Calculated properties

cubic perovskite F3KNi (Pm-3m), gold substituting for nickel, 1 in 6
functional: PBEsol
net spin moment of the cell: 1.001 μB
largest spin moment on one atom: 1.520 μB

Ga4S2SeTe (P3m1), neutral tellurium self-interstitial, 32-atom cell, from the pure elements
functional: PBE+D3(BJ)
remark: doubtful
formation energy: 1.94 eV

wurtzite CdTe (P63mc), neutral Te vacancy, 36-atom cell, Te-rich
functional: PET-OMAD-S (machine-learned potential)
remark: doubtful
formation energy: 2.50 eV

thortveitite-type O7Sc2Si2, neutral scandium-on-silicon antisite defect, 33-atom cell, from the pure elements
functional: MACE-MPA-0+D3(BJ) (machine-learned potential)
formation energy: 1.76 eV